Calculated properties

RPBE//rev-vdW-DF2 predicts that the CH3OH* → CH2OH* + H* step on the (211) facet of Ir precovered with 1.6 hfac per nm² (1.82 nm² cell, hfac: hexafluoroacetylacetonate) (remark: not checked against measurements) has a reaction energy (each species adsorbed separately) of -0.40 eV.
CCSD(T)//ωB97X-D3(BJ) predicts that H⁻ production by DEA to gas-phase C2F5CH2OH with CF3CF2CH2O as the neutral fragment (parent molecule: 2,2,3,3,3-pentafluoro-1-propanol) (remark: not checked against measurements) has a thermochemical threshold energy at 0 K of 3.84 eV.
LAK on r²SCAN geometries predicts that an O atom (bonded to 3 In; 3.15 Å from the defect) at an O vacancy (charge +2; the missing O was bonded to 2 In, 1 Ga and 1 Zn; nearest metals In at 2.3 Å, In at 2.5 Å, Ga at 2.5 Å, Zn at 2.5 Å and In at 3.3 Å) in amorphous In-Ga-Zn oxide (In:Ga:Zn = 1:2:1) (remark: such values missed their lab check; a learned potential made the glass) has a quadrupole coupling C_Q of ¹⁷O of 4.73 MHz.
PBEsol gives interstitial B at the Σ9 (221)[1-10] symmetric tilt grain boundary in fluorite CoSi2 (one solute atom per 1.27 nm²) (remark: not checked against measurements; it's nearly two separate defects in one place; on the faces it's nearly two separate defects) a Rice-Wang change in the work of separation per solute atom (negative if embrittling) (solute at its most stable site on either fracture surface) of -0.88 eV.
RPBE//rev-vdW-DF2 gives the reaction AlH(CH3)2* → AlH(CH3)* + CH3* on Al-terminated γ-TiAl(110) precovered with 4.4 N(CH3)2 per nm² (1.37 nm² cell) (remark: the layer rearranges into a higher form than its reference, and a lower one may exist; only an estimate, as no saddle converged; further bonds break past the saddle) a reverse activation barrier from the separately adsorbed products of 1.55 eV and an energy of the transition state relative to the gas-phase reactant of 1.37 eV.
DD-PBE0 on HSE06 geometries gives Mo on Ti's site in rutile TiO2 (P42/mnm) (charge 0, spin 1, about C2h symmetry, nucleus: Mo with 6 O at 1.97 to 2.05 Å, part of the defect and with the most spin) (remark: not checked against measurements) a quadrupole coupling eQVzz/h of ⁹⁵Mo of 3.71 MHz.
rev-vdW-DF2 with spin-orbit coupling predicts that a bilayer of GaSe-type Ga2SSe (Se-Ga-Ga-S from the bottom) on ZrS2 in AbC BaaB stacking (sites lettered from the bottom, anions in capitals, strained to a common lattice) (remark: not checked against measurements) has a valence band maximum relative to the vacuum above (at 0.21 of the way from Γ to K) of -6.250 eV, a share of the valence band maximum on layer 1 from the bottom of 10 %, a share of the valence band maximum on layer 2 from the bottom of 90 %, a conduction band minimum relative to the vacuum above (at M) of -5.723 eV, a share of the conduction band minimum on layer 1 from the bottom of 99 % and a share of the conduction band minimum on layer 2 from the bottom of 1 %.
binary-encounter-Bethe (BEB) theory on G0W0 levels//ωB97X-D3(BJ) predicts that gaseous ScBr2(NH2) (name: amidodibromoscandium) (remark: not checked against measurements) has a total electron-impact ionization cross section at 12 eV of 0.910 Å², a total electron-impact ionization cross section at 15 eV of 3.64 Å², a total electron-impact ionization cross section at 20 eV of 7.39 Å², a total electron-impact ionization cross section at 30 eV of 11.8 Å², a total electron-impact ionization cross section at 50 eV of 14.8 Å² and a total electron-impact ionization cross section at 70 eV of 15.1 Å².
r²SCAN gives a pair made of hydrogen in an interstitial position and a zinc dopant on an aluminum site in alpha-aluminum oxide (net magnetization 1 μB (q = +1), 0 μB (q = 0)) (remark: from an extrapolated curve; such values missed their lab check) a relaxation energy (charge +1, from the geometry of charge 0) of 0.66 eV and a Huang Rhys factor (charge +1, from the geometry of charge 0) of 11.
transition-state theory on ωB97M-V//r²SCAN+rVV10 predicts that the reaction Ga(CH3)2* → GaCH3* + CH3* (decomposition of an adsorbed fragment; the group's CH3 moves to a surface Al atom that is three or more bonds from its site, and its Ga atom bonds to a surface N atom that is two bonds from its site) at two bonded surface atoms (Al-H and N-Ga(CH3)2) on otherwise bare AlN(10-10) (in-plane supercell area 1.23 nm²) (remark: r2SCAN+rVV10 missed its lab check on barriers) has a log10 of the rate constant of crossing the barrier in s⁻¹ (1100 °C) of 11.4, a log10 of the rate constant of crossing the barrier in s⁻¹ (1350 °C) of 11.5 and a log10 of the rate constant of crossing the barrier in s⁻¹ (1600 °C) of 11.6.
r²SCAN with HSE06 band edges gives a sodium dopant on a zinc site in MgSe8Zn7 (F-43m, cubic) (ordered alloy, 24g, Se×4 at 2.46 Å on average) (remark: this method missed its lab check on levels) a zero phonon line (electron capture at charge 0) of 2.10 eV, a relaxation energy (electron capture at charge 0) of 0.55 eV, a mean phonon energy (electron capture at charge 0) of 22 meV, a lower bound on the Huang Rhys factor (electron capture at charge 0) of 25.4, a classical barrier to nonradiative capture (electron capture at charge 0) of 1.09 eV and an emission width at 300 K (electron capture at charge 0) of 0.41 eV.
LAK ΔSCF on r²SCAN geometries predicts that an O atom (bonded to 2 Hf at 1.90 to 1.95 Å with an angle of 140°; 2.5 Å from the defect's centre; 2.7 Å into the monoclinic HfO2(001) from the electrode's outer plane) at an O vacancy (1.9 Å into the monoclinic HfO2(001) from the electrode's outer plane) in a stack of monoclinic HfO2(001) between TaN(001) electrodes (remark: atoms' shifts narrowly missed their lab check; one small model of the interface; the stack has a lower, rebuilt form; atoms move off their sites) has a core-level O 1s binding-energy shift (relative to the same atom without the defect) of -0.38 eV.